Calculated properties

| Compound | Symmetry | System | Method | DOS within ~0.4 eV of EF [states/eV per atom] |
|---|---|---|---|---|
| Nb6MoRu | Pm-3, No. 200 | tantalum incorporated on the niobium sublattice (TaNb), 1 in 24 | OFR2 | 0.999 |